formula & space group & system & functional & remark & result \\
\hline
A15 Nb3Os & Pm-3n & (100) surface & BEEF-vdW, on RPBE's structures & - & H adsorption energy (BEEF-vdW) -0.73 eV \\
(110)-oriented BaCu$_3$Ga$_2$ surface & Cmcm & - & DFT-r2SCAN & on the Cu side of (110), N next to Ba and Cu, H to Cu & r2SCAN dissociative adsorption energy of NH$_3$ (adjacent fragments) -1.19 eV \\
N$_8$TaTi$_7$ & Fm$\bar{3}$m & isolated Br impurity & DFT-r2SCAN & - & solution energy of Br on the N site 3.98 eV; solution energy of Br on the N site at saturation 5.40 eV; ΔV per Br-for-N substitution 15.6 Å3 \\
(11$\bar{2}$)-oriented Ir$_3$Ni$_7$ surface & C2/m & - & DFT-r2SCAN & on (11−2), O next to Ni, H to Ir and Ni & r2SCAN dissociative adsorption energy of H$_2$O (adjacent fragments) -1.04 eV \\
Rb6PdSi2 & R-3m & - & DFT-r2SCAN & - & crystallographic density D$_x$ 3.11 g/cm³; energy above the convex hull of competing phases 252 meV per atom; cohesive energy E$_c$ 1.90 eV per atom; density of states at the Fermi energy 0.36 per eV per atom \\
N$_2$S$_4$ & P4$_2$nm & C$_{N}$ defect & r²SCAN+rVV10, against HSE06's band edges & - & min(E$_T$ − E$_V$, E$_C$ − E$_T$) for the deepest defect level 0.63 eV; E$_C$ − E$_D$ 2.04 eV; E$_A$ − E$_V$ of the dopant 1.48 eV \\
Fe$_2$O$_5$Sr$_2$ & Fmmm & - & DFT-r2SCAN & - & shear modulus μ 53 GPa; E 139 GPa \\
Y2NiIr3 & R-3m & (21-31) surface, no spin & DFT-r2SCAN & - & work function φ 3.55 eV \\